Calculated properties

At the r2SCAN level, ScPt2Si3 (C2/m) shows a volumetric mass density of 8.78 g/cm^3.